Computed values

We ran r2SCAN on Ag5SbS4Cl2 (Amm2) and found that its density of states effective mass for electrons is 0.26 m_0, its effective DOS Nc (T = 300 K) is 3.4e+18 cm^-3, its energy offset of the second conduction band from the first is 1.73 eV, its effective mass (holes) is 2.1 m_0, its hole density-of-states effective mass is 4.1 m_0 and its valence band effective density of states Nv at 300 K is 2.1e+20 cm^-3.

When Cu₆Cs₇F₁₉ (P2₁/c) is calculated with r2SCAN, the density of states effective mass for electrons is 20 m_0, the effective DOS Nc (T = 300 K) is 2.2e+21 cm^-3, the energy offset of the next same-spin conduction band is 0.00 eV, the effective mass (holes) is 12 m_0, the hole density-of-states effective mass is 8.9 m_0 and the valence band effective density of states Nv at 300 K is 6.6e+20 cm^-3.

We ran r2SCAN+rVV10 on TlKCsCl₃ (P2₁/m) and found that its density of states effective mass for electrons is 9.0 m_0, its effective DOS Nc (T = 300 K) is 6.8e+20 cm^-3, its energy offset of the second conduction band from the first is 0.00 eV, its effective mass (holes) is 8.4 m_0, its hole density-of-states effective mass is 13 m_0 and its valence band effective density of states Nv at 300 K is 1.1e+21 cm^-3.

When C4H8N2O (P21/c) is calculated with r2SCAN+rVV10, the density of states effective mass for electrons is 3.8 m_0, the effective DOS Nc (T = 300 K) is 1.9e+20 cm^-3, the energy offset of the second conduction band from the first is 0.00 eV, the effective mass (holes) is 5.1 m_0, the hole density-of-states effective mass is 5.0 m_0 and the valence band effective density of states Nv at 300 K is 2.8e+20 cm^-3.

When CrFeSr₂AsO₃ (P4/nmm) is calculated with r2SCAN, the density of states effective mass for electrons is 2.0 m_0, the effective DOS Nc (T = 300 K) is 7e+19 cm^-3, the energy offset of the next same-spin conduction band is 0.07 eV, the effective mass (holes) is 1.1 m_0, the hole density-of-states effective mass is 1.4 m_0 and the valence band effective density of states Nv at 300 K is 4.3e+19 cm^-3.

We ran r2SCAN+rVV10 on SnNaP (P3m1) and found that its density of states effective mass for electrons is 1.0 m_0, its effective DOS Nc (T = 300 K) is 2.6e+19 cm^-3, its energy offset of the second conduction band from the first is 1.61 eV, its effective mass (holes) is 0.52 m_0, its hole density-of-states effective mass is 3.1 m_0 and its valence band effective density of states Nv at 300 K is 1.4e+20 cm^-3.

When VCs₂PoSe₂ (C2/m) is calculated with r2SCAN+rVV10, the density of states effective mass for electrons is 2.5 m_0, the effective DOS Nc (T = 300 K) is 1e+20 cm^-3, the energy offset of the next same-spin conduction band is 0.06 eV, the effective mass (holes) is 8.2 m_0, the hole density-of-states effective mass is 7.9 m_0 and the valence band effective density of states Nv at 300 K is 5.5e+20 cm^-3.

We ran r2SCAN on Na2CoCuH6 (P-3m1) and found that its density of states effective mass for electrons is 1.5 m_0, its effective DOS Nc (T = 300 K) is 4.4e+19 cm^-3, its energy offset of the second conduction band from the first is 1.04 eV, its effective mass (holes) is 1.4 m_0, its hole density-of-states effective mass is 2.7 m_0 and its valence band effective density of states Nv at 300 K is 1.1e+20 cm^-3.